{"formula": "silver diphosphide", "sg": "P21/c, no. 14", "xc": "HSE06", "calculated minimum direct band gap [eV]": 1.36, "D_calc [g/cc]": 4.94, "ΔE vs. competing phases [meV/atom]": 0, "measured": "density 5.01 g/cm³"}